Compound  System  Functional  Remark  Bond dissociation energy at 0 K [eV]
SiCl4 → SiCl3 + Cl (gas phase)  -  B2GP-PLYP-D3(BJ)//ωB97X-D3(BJ)  not checked against measurements  4.59
gas-phase dissociation RhCp(CO)(PH3) → RhCp(PH3) + CO  -  B2GP-PLYP-D3(BJ)//ωB97X-D3(BJ)  not checked against measurements; a ground state's spin is unsure  2.87
the gas-phase dissociation CHF2Br → CHF2 + Br  -  PBE0-D3(BJ)//ωB97X-D3(BJ)  not checked against measurements  2.91
gas-phase dissociation In(Me-amd) → In + Me-amd  Me-amd: N,N'-dimethylacetamidinato  B2GP-PLYP-D3(BJ)//ωB97X-D3(BJ)  not checked against measurements  3.42
the gas-phase dissociation SnF4(OH2) → SnF3(OH2) + F  -  PBE0-D3(BJ)//ωB97X-D3(BJ)  not checked against measurements  4.54
loss of CF3CO from (CF3CO)2O to give CF3CO2 in the gas phase  parent molecule: trifluoroacetic anhydride  ωB97M-V//ωB97X-D3(BJ)  not checked against measurements  3.93
ReH2 → ReH + H (gas phase)  -  r2SCAN-D4//ωB97X-D3(BJ)  not checked against measurements; a ground state's spin is unsure  2.85
gas-phase dissociation AuMe(PF3) → AuMe + PF3  -  ωB97M-V//ωB97X-D3(BJ)  not checked against measurements  1.44
gas-phase dissociation FeMe2 → FeMe + CH3  -  ωB97M-V//ωB97X-D3(BJ)  not checked against measurements  2.50
gas-phase dissociation Si(CH2tBu)Cl3 → SiCl3 + CH2tBu  -  B2GP-PLYP-D3(BJ)//ωB97X-D3(BJ)  not checked against measurements  3.81
loss of AsH3 from InH2(AsH3) to give InH2 in the gas phase  -  PBE0-D3(BJ)//ωB97X-D3(BJ)  not checked against measurements  0.30
the gas-phase dissociation MoF3(NH2) → MoF3 + NH2  -  r2SCAN-D4//ωB97X-D3(BJ)  not checked against measurements  2.94
gas-phase dissociation CoMe(CO) → CoMe + CO  -  CCSD(T)//ωB97X-D3(BJ)  not checked against measurements; spin-contaminated  1.58
gas-phase dissociation AlCl2(OMe) → AlCl2 + OCH3  -  CCSD(T)//ωB97X-D3(BJ)  not checked against measurements  4.93
ZrF2Cl2 → ZrFCl2 + F (gas phase)  -  CCSD(T)//ωB97X-D3(BJ)  not checked against measurements  6.59
gas-phase dissociation SiMe2(NCO) → SiMe2 + NCO  -  r2SCAN-D4//ωB97X-D3(BJ)  not checked against measurements  4.30
the gas-phase dissociation BCl(OH)2 → BCl(OH) + OH  -  r2SCAN-D4//ωB97X-D3(BJ)  not checked against measurements  6.04
gas-phase dissociation GaH(NMe2)2 → Ga(NMe2)2 + H  -  PBE0-D3(BJ)//ωB97X-D3(BJ)  not checked against measurements  3.34
the gas-phase dissociation tBuCHO → CH3C(CH2)(CH3)CHO + H  parent molecule: 2,2-dimethylpropanal  PBE0-D3(BJ)//ωB97X-D3(BJ)  not checked against measurements  4.14
gas-phase dissociation GeMe3(OPh) → GeMe2(OPh) + CH3  -  PBE0-D3(BJ)//ωB97X-D3(BJ)  not checked against measurements  3.31
the gas-phase dissociation B(NHMe)3 → B(NHMe)2 + NHMe  -  ωB97M-V//ωB97X-D3(BJ)  not checked against measurements  5.14
loss of NH2 from NiI(NH2) to give NiI in the gas phase  -  CCSD(T)//ωB97X-D3(BJ)  not checked against measurements  2.94
the gas-phase dissociation SnCl4(NCMe) → SnCl3(NCMe) + Cl  NCMe: acetonitrile  r2SCAN-D4//ωB97X-D3(BJ)  not checked against measurements  3.37
loss of OH from Sc(OH)2 to give Sc(OH) in the gas phase  -  B2GP-PLYP-D3(BJ)//ωB97X-D3(BJ)  not checked against measurements  5.22